Simulation summary

## amorphous In-Ga-Zn oxide (In:Ga:Zn = 1:3:2), In atom (with a share of the trapped electrons; neighbours O at 2.07, 2.13 and 2.18 Å; nearest metal Zn at 2.80 Å; 1.58 Å from the defect) at an O vacancy (charge 0; the missing O was bonded to 1 In, 2 Ga and 1 Zn; nearest metals In at 1.6 Å, Ga at 2.0 Å, Zn at 2.1 Å, Ga at 2.2 Å and Zn at 3.6 Å)
HSE06 ΔSCF on r2SCAN geometries results
remark: not checked against measurements; a learned potential made the glass
core-level In 3d binding-energy shift (relative to its element's mean in the defect-free film): -0.64 eV

## reaction AlCl3* → AlCl2* + Cl* on Al-terminated γ-TiAl(110) precovered with 4.4 N(CH3)2 per nm², cell cross-section 1.37 nm^2
rev-vdW-DF2 results
remark: this method missed its lab check on clean surfaces' barriers; the saddle has no imaginary mode on a rigid slab; the layer rearranges into a higher form than its reference, and a lower one may exist; it binds differently on the clean surface
energy of the transition state less that on the clean surface, both relative to the gas: 1.15 eV

## carbon [Fd-3m], N_i, -1 charge state, C_2v configuration
r2SCAN meta-GGA results
bond length N-C (the shortest at the defect): 1.273 Å
net spin moment: 0 μB

## β-silicon nitride, Mg_Si–Ge_Si complex, charge -1, spin 1/2, about Cs symmetry, nucleus: Si with 4 N at 1.72 to 1.74 Å, 3.41 Å from the atom with the most spin, mean of 2 alike
r2SCAN on HSE06 geometries results
remark: the isotropic part lacks core polarization
isotropic ²⁹Si hyperfine coupling a: 4.23 MHz
axial ²⁹Si hyperfine coupling b (A∥ = a + 2b): -0.43 MHz

## diamond cubic silicon [Fd-3m], Ni_i–Se_Si complex, total magnetic moment 1 μB for q = +1 and 0 μB for q = 0
HSE06 hybrid DFT results
transition level above valence band (+1/0): 0.80 eV
transition level below conduction band (+1/0): 0.34 eV

## amorphous Al2O3 on the (-201) surface of β-Ga2O3, O atom (bonded to 2 Al at 1.76 Å and 1 Ga at 2.27 Å; 2.1 Å from the defect's centre; 0.9 Å into the amorphous Al2O3 from the interface) at an O vacancy (charge +2; 1.0 Å into the amorphous Al2O3 from the interface) in a stack
PBEsol ΔSCF on HSE06 geometries results
remark: atoms' shifts narrowly missed their lab check; one small model of the interface; the glass has partly ordered
core-level O 1s binding-energy shift (relative to the same atom without the defect): 0.71 eV
initial-state part of the O 1s shift (relative to the same atom without the defect): 0.67 eV
final-state (screening) part of the O 1s shift (relative to the same atom without the defect): 0.04 eV

## a-Ga-Zn-O (cation ratio Ga:Zn = 5:1), O atom (bonded to 3 Ga at 1.87 to 1.94 Å), defect-free, melt-quenched sample 8
LAK on r2SCAN geometries results
remark: such values missed their lab check; a learned potential made the glass
quadrupole coupling C_Q of ¹⁷O: 6.69 MHz

## InAlP2 [P-4m2], Fe_In
DD-RSH-CAM results
remark: this method missed its lab check on levels
zero phonon line (electron capture at charge 0): 1.53 eV
relaxation energy (electron capture at charge 0): 0.19 eV
mean phonon energy (electron capture at charge 0): 42 meV
lower bound on the Huang Rhys factor (electron capture at charge 0): 4.4
classical barrier to nonradiative capture (electron capture at charge 0): 2.43 eV
emission peak if radiative (electron capture at charge 0): 1.34 eV